crystal  symmetry  system  theory  workfunction [eV]
Si4C(1 1 0)  I41/amd, #141  9.9 Å film  HSE06  4.5
NiRu2Sc3(1 1 0)  P4/mmm, #123  4.5 Å film  PBEsol  4.0